Calculated properties

Formula, Symmetry, Case, Method, "Average N–Si bond length (3 bonds of the defect N, 64-site supercell, single k-point) [Å]", Total spin moment m_spin [μB]
diamond cubic Si, Fd-3m, "Te on Si's site next to interstitial N, charge +1, Cs symmetry", r²SCAN, 1.731, 0